Calculated properties

* a Si vacancy near the interface of SiO2 on Si(110), 1.0 Å into the Si from interface 1, at a site bonded to 1 O + 3 Si: hybrid DFT (HSE06) (remark: one site in one model; one charge is only metastable; includes a wider rearrangement of the stack; not converged with the cell's size; this method missed its lab check) vertical charge transition level above the Si VBM (charge +2 → +1) 0.09 eV, lattice relaxation energy following the vertical +2 → +1 transition 0.20 eV, mass-weighted atomic displacement on charge capture or emission, ΔQ (+2/+1) 2.2 amu^½ Å